EAM (force field) run on Ti2CuAl (I4/mmm) finished: incompressibility = 102 GPa
RPBE run on GeSi3 (Fmm2), +1% uniaxial strain along [100] finished: strain-induced change in total energy = 1.013 meV/atom, uniaxial normal stress (compression negative) = 1.442 GPa